DFT results

Formula	Symmetry	System	Theory	Remark	Result
Mg5Bi (10-10) surface	P-62m	t_film = 14.4 Å	HSE06	doubtful: it includes the strain energy of another functional's geometry	surface energy 0.67 J/m2
Sn5Te6	C2/m	-	MACE-MPA-0 (machine-learned potential)	without LO-TO splitting	top optical phonon 125 cm-1
Sr2Ni4GeSi	P-3m1	(10-10) surface, 7.0 Å film	r2SCAN	-	density of states within about 0.2 eV of the Fermi level 0.661 states/eV per atom
HfAuIn (001) surface	Cmcm	t_film = 6.8 Å	mBEEF	-	work function 3.82 eV
ordered Ta0.5Nb0.5Cl3Br	C2	-	rev-vdW-DF2	-	mean electron mass 1.98 m_e
ordered In0.2Ga0.8P0.2As0.8 (010) surface	Imm2	t_film = 8.1 Å	r2SCAN	-	electron affinity 3.94 eV
Ba3Sr2Ca	Cmmm	neutral Ba-on-Sr antisite, 24-atom cell	HSE06	-	density of states within about 0.4 eV of the Fermi level 1.257 states/eV per atom
Sc5CuS8	F-43m	-	PET-MAD-S 1.6 (machine-learned potential)	-	volume 21.2 Å³/atom